Compound, Space group, System, Method, Remark, Result
H-terminated 4H-SiC(000-1) (one H per top C) with 3.1 H per nm² replaced by I, -, surface area of 0.98 nm² per cell, rev-vdW-DF2//r2SCAN+rVV10, on the hexagonally stacked one of this polytype's two terraces; r2SCAN+rVV10 missed its lab check on level shifts, "vacuum potential energy step change from the unmodified surface, relative to the deep-slab potential 0.98 eV"
"BCl3 on the GaAs(100) 2×2 reconstruction, As-dimer terminated, one H per dimer", -, "molecular adsorption, coverage 0.78 nm⁻²", r2SCAN+rVV10, -, "Q_Bader(adsorbate), net -0.43 e; VL shift upon adsorption 0.84 eV"
amorphous In-Ga-Zn oxide (In:Ga:Zn = 1:1:2), -, "Zn atom (bonded to 4 O; 2.43 Å from the defect) at interstitial H (charge +1; as a hydroxyl; nearest metals Zn at 2.4 Å, In at 2.6 Å, In at 2.7 Å, Zn at 2.9 Å and Zn at 3.0 Å)", LAK on r2SCAN geometries, "such values missed their lab check; a learned potential made the glass; the sign means little, as η is near 1", C_Q (e²qQ/h) of ⁶⁷Zn -16.4 MHz
1T-HfS2, P-3m1, Be_Hf, DD-RSH-CAM, a further charge may be stable, most positive thermodynamically stable charge state 0.00 e; lowest stable defect charge state -2 e
amorphous In-Ga-Zn-O (In:Ga:Zn = 1:3:2), -, "O atom (bonded to 1 In and 2 Ga at 1.79 to 2.22 Å), defect-free, melt-quenched sample 8", r2SCAN, such values missed their lab check; a learned potential made the glass, ¹⁷O quadrupole coupling constant (C_Q) 5.37 MHz; η (EFG) 0.64
wurtzite BeO, -, "nearest-neighbor Vac_O–B_Be pair, net charge +1 e", r2SCAN, -, mean QTAIM charge q(O) of 3 atoms 2.0 Å from the centre of the defect -1.70 e; mean QTAIM charge q(Be) of 3 atoms 2.1 Å from the centre of the defect 1.68 e; mean QTAIM charge q(O) of 6 atoms 2.8 Å from the centre of the defect -1.73 e; mean QTAIM charge q(O) of 3 atoms 3.3 Å from the centre of the defect -1.74 e; mean QTAIM charge q(Be) of 2 atoms 3.4 Å from the centre of the defect 1.72 e
aqueous-phase acidic hydrolysis of the silicon–nitrogen bond by H3O⁺ in silicon nitride modeled as the Si(NH2)3-NH2 cluster, -, "4 additional explicit H₂O, etchant at 1 mol L⁻¹, associative reaction path", ωB97M-V/SMD//B3LYP-D4, this method missed its lab check; the change with temperature is unreliable; ωB97M-V's Si-N barriers are far below those from measured etch rates, Δ‡G at 80 °C (greatest increase from the reactants or any preceding local minimum) 36.1 kJ mol⁻¹; log10 of the per-bond transition state theory rate in s⁻¹ at 80 °C in 1 M etchant 7.5; Δ‡G at 160 °C (greatest increase from the reactants or any preceding local minimum) 33.9 kJ mol⁻¹; log10 of the per-bond transition state theory rate in s⁻¹ at 160 °C in 1 M etchant 8.9
amorphous In-Ga-Zn-O (In:Ga:Zn = 1:2:1), -, "O atom (bonded to 3 In; 3.15 Å from the defect) at an O vacancy (charge +2; the missing O was bonded to 2 In, 1 Ga and 1 Zn; nearest metals In at 2.3 Å, In at 2.5 Å, Ga at 2.5 Å, Zn at 2.5 Å and In at 3.3 Å)", HSE06 on r2SCAN geometries, such values missed their lab check; a learned potential made the glass, ¹⁷O quadrupole coupling constant (C_Q) 5.29 MHz